Simulation summary

## Li3ClI2 (Imm2)
DFT (r2SCAN) results
ΔE_f: -1.7 eV/atom

## NaLiTa2S4 (P-3m1)
TPSS results
ΔE_f: -1.3 eV/atom